DFT results

When cubic manganese aluminum (MnAl) (space group Pm-3m) (+2.4% biaxial strain in the (001) plane) is calculated with MS1, the magnetic moment per atom is 1.3 Bohr magnetons per atom.
When orthorhombic Ta5VPtSb (space group Pmm2) is calculated with PBEsol, the magnetic moment per atom is 0.1 Bohr magnetons per atom.
When rhombohedral TaNbV2O6 (space group R3) (spins ferromagnetic) is calculated with rMS-RPBEl, the magnetic moment per atom is 0.4 Bohr magnetons per atom.
We ran PBEsol on trigonal Mn5HgSe3Te3 (space group P3m1) and found that its magnetic moment per atom is 2.0 Bohr magnetons per atom.
When tetragonal TiPd2Co (space group P4/mmm) (on the lattice of HfPd2Co) is calculated with PBEsol, the magnetic moment per atom is 0.2 Bohr magnetons per atom.
When orthorhombic Ti5TaFe6 (space group Immm) is calculated with r2SCAN, the magnetic moment per atom is 0.1 Bohr magnetons per atom.
We ran PBEsol on Gd2Mn2O7 (space group C2/m) (-2.4% uniaxial strain along [100]) and found that its magnetic moment per atom is 1.8 Bohr magnetons per atom.
When tetragonal Co3Ir4 (space group I4/mmm) is calculated with r2SCAN, the magnetic moment per atom is 0.8 Bohr magnetons per atom.
When cubic PuGe3 (space group Pm-3m) is calculated with OFR2 (remark: not the ground state), the magnetic moment per atom is 0.0 Bohr magnetons per atom.
We ran MS1 on cubic Cs2LiFeC6N6 (space group Fm-3m) and found that its magnetic moment per atom is 0.1 Bohr magnetons per atom.
When tetragonal CaMnSb2 (space group P4/nmm) is calculated with HSE06, the magnetic moment per atom is 0.0 Bohr magnetons per atom.
When monoclinic VSn2S3Te2Se (space group Cm) (on the lattice of TaSn2S3Te2Se) is calculated with rev-vdW-DF2, the magnetic moment per atom is 0.1 Bohr magnetons per atom.